Calculated properties

A neutral Sb vacancy in InSbTe2 (space group P4/mmm) (32-atom cell, from the pure elements) was studied in OFR2 (remark: doubtful: it includes the strain energy of another functional's geometry), where its ΔE$_{f}$ equals -0.1 eV.